First-principles data

Q: What does PBEsol ΔSCF on r²SCAN+rVV10 geometries give for a surface Hf atom (bonded to 6 O, and to N of the adsorbate; 1.7 Å below the adsorbate-free surface's top heavy atom) beside the adsorbed product of the step O-Hf(NEtMe)3* + H2O → O-Hf(NEtMe)2(OH)* + HNEtMe (earlier: Hf(NEtMe)4 binds at O-H and loses NEtMe as HNEtMe) on hydroxylated monoclinic HfO2(-111) surface (2.3 terminal OH/nm², 2.3 bridging OH/nm²) (coverage 0.76 × 10¹⁴ cm⁻²) (remark: its lab check passed, but had no case like this; its calibration, in a metal, may not carry over; the product may have lower forms; less sure for a transition metal in a compound)?
A: The hafnium 4f7/2 ionisation energy referred to the adsorbate-free surface's vacuum level after calibration against a single measured line is 21.02 eV.

Task: estimate the r²SCAN ΔSCF on r²SCAN+rVV10 geometries result for a Hf atom (in a molecule with no bond to the surface; bonded to O and 11 C) of intact adsorbed Hf(MeCp)2Me(OMe) on amorphous SiO2 bearing 4.1 silicon-bound CH3 groups per square nanometer (coverage 0.69 × 10¹⁴ cm⁻²) (remark: its lab check passed, but had no case like this; one small patch, and a learned potential made the glass; its calibration, in a metal, may not carry over; less sure for a transition metal in a compound).
Answer: hafnium 4f7/2 ionisation energy referred to the adsorbate-free surface's vacuum level after calibration against a single measured line 20.08 eV